Simulation summary

r²SCAN+rVV10 gives the reaction Ga-O + H2S → Ga-SH + H-O of one molecule with one Ga-O bond in amorphous Ga2O3 (at one 2.01 Å bond picked as typical, with the attacked Ga bonded to 6 O, and the leaving O to 3 Ga at angles of 107° and 131° to the bond, in the product) (remark: a learned potential made the glass; other bonds change too) a Bader charge of the attacked Ga of 1.88 e, a Bader charge of the leaving O of -1.27 e, a Bader charge of the molecule's S of -0.42 e and a Bader charge of the transferred H of 0.60 e.